First-principles data

Ni3Zn2Al in P4/mmm, -1.2% uniaxial strain along [110] by DFT (PBE) -> volume per atom 12.1 Å³ per atom
ZrHfGe2S8 in P422, #89 by DFT (PBEsol) -> DOS within ~0.4 eV of E_F 0.098 states/eV per atom
VTa3O10 in Pm, #6 by MACE-MPA-0+D3(BJ) (machine-learned potential) -> volume per atom 12.0 Å³ per atom
PtNi2Co in P2/m, #10 by SevenNet-l3i5 (machine-learned potential) -> softest optical mode frequency at q = 0 (negative if unstable) 68.60 1/cm
AuFeV6 in Pm-3, #200 by DFT (PBEsol) -> formation energy per atom -0.13 eV/atom
CdLa2GeO6 in P4/mmm, #123 by DFT (PBE) -> formation energy per atom -2.12 eV/atom
PdFe in R-3m by PET-OMat-S (machine-learned potential) -> bulk elastic modulus 159 GPa
Al2GaSb3 in Imm2, #44, +2% axial strain in the [010] direction by HSE06@PBE -> calculated bandgap energy 1.17 eV
Fe6LiGe4 in R-3m, #166, -1.5% biaxial strain parallel to (0001) by DFT (PBEsol) -> a-axis lattice constant 4.886 Å, length of lattice vector c 19.33 Å, ρ 7.884 g/cm3, average nearest-neighbor distance ⟨d_NN⟩ 2.417 Å, shortest Li–neighbor distance in the first coordination shell 2.458 Å, maximum first-shell bond length around lithium 2.458 Å; vs measured: unstrained Fe6LiGe4 (monoclinic, C2/m): density 7.1 g/cm³ (directly measured, not X-ray density); unstrained Fe6LiGe4 (rhombohedral, R-3m): a = 5.045, c = 19.66 Å (hexagonal axes)
Au3CsSe2 in P-3m1, #164, in the CsAu3S2 lattice by DFT (PBEsol) -> m_e* 0.32 m0
Sn2CuAg5 in Pmm2, #25, -3% biaxial strain parallel to (001) by DFT (PBEsol) -> volume per atom 17.2 Å³ per atom
Fe2BaPAs in I4mm, #107, -3% biaxial strain parallel to (110) by PET-MAD-S 1.6 (machine-learned potential) -> volume per atom 17.9 Å³ per atom